First-principles data

compound; space group; functional; bulk modulus K [GPa]
tetragonal ordered Mg0.2Hg0.8S; I-4m2, No. 119; r²SCAN+rVV10; 62